DFT results

| crystal | symmetry | system | method | remark | isotropic ²⁷Al hyperfine coupling a [MHz] | axial ²⁷Al hyperfine coupling b (A∥ = a + 2b) [MHz] |
|---|---|---|---|---|---|---|
| wurtzite aluminum nitride | - | defect pair of a zirconium-on-aluminum substitution and a nitrogen monovacancy, charge +1, spin 1/2, about Cs symmetry, nucleus: Al with 4 N at 1.88 to 1.96 Å, 4.75 Å from the atom with the most spin | PBEsol on HSE06 geometries | the isotropic part lacks core polarization | 7.47 | 0.93 |
| α-Al2O3 | R-3c | Cl on O's site next to Si on Al's site, charge -1, spin 1/2, about C1 symmetry, nucleus: Al with 5 O at 1.80 to 1.99 Å and 1 Cl at 2.13 Å, 4.49 Å from the atom with the most spin | HSE | the isotropic part lacks core polarization | 21.8 | 1.39 |